Computed values

With r²SCAN+SOC, we obtain for BaAgBi(11-20) surface (P-6m2, #187) (12.2-Å-thick slab) (remark: doubtful: so small a gap may close between the k-points) a calculated band gap of 0.05 eV.
With PBEsol, we obtain for a Sn_Fe center in Fe3Ge (Pm-3m, #221) (doped with 4.17% tin) a density of states within about 0.4 eV of the Fermi level of 1.033 states/eV per atom, a spin polarisation near the Fermi level of -50.09 %, a net spin moment of the cell of 44.47 μB and a largest spin moment on one atom of 2.266 μB.
Calculations on an As_Ge center (10-fold site) in HfTi3Ge2Si6 (C2, #5) (1 in every 6 substituted) with r2SCAN yield a density of states within about 0.4 eV of the Fermi level of 0.314 states/eV per atom.
Calculations on La2Y2Al3Ga (P-4m2) with revTPSS (remark: doubtful: it includes the strain energy of another functional's geometry) yield a formation energy of -0.44 eV/atom.
Calculations on MnWIr6 (P-6m2, #187) with PET-OMat-S (machine-learned potential) (remark: not the ground state) yield a transverse speed of sound in a polycrystal of 2.746 km/s and an elastic Debye temperature of 374.4 K.
Calculations on a Hf_Li center in antifluorite Li2O (1 in every 32 substituted) with HSE06 (remark: doubtful: it includes the strain energy of another functional's geometry) yield a substitution energy of 6.65 eV.
With rVV10, we obtain for SbSeCl (R-3m, #166) a hole mass (harmonic mean over directions) of 0.492 m_e.
With PBEsol, we obtain for a film with its surfaces parallel to the (100) planes of HfNbPd (approximately 8 Å thick, indexed in the unit cell of the ordered structure) a density of states within about 0.2 eV of the Fermi level of 0.843 states/eV per atom.
With HSE06, we obtain for the (100) surface of BaPdAlSi2 (I-4m2) (8.6 Å film) a calculated band gap of 0.00 eV.
With r2SCAN, we obtain for a H_O center (3-fold site) in NaNiAsO4 (R-3, #148) (1 in every 24 substituted) a net spin moment of the cell of 11 μB and a largest spin moment on one atom of 1.687 μB.
Calculations on Sc4SnC2Se(11-20) surface (P-6m2, #187) (8.5-Å-thick slab) with HSE06 yield a calculated band gap of 0.38 eV.
With r2SCAN, we obtain for YNiAs (Cmcm, #63) a volume of 18.1 Å³/atom.